First-principles data

Within rSCAN, cubic Sc₃BPb (space group Pm-3m, No. 221) (+4.5% [110]/[001] shear strain) is found to have a density of states within about 0.2 eV of the Fermi level of 0.227 states/eV per atom, an energy relative to the unstrained cell of 8.262 meV/atom and a shear stress of 2.904 GPa.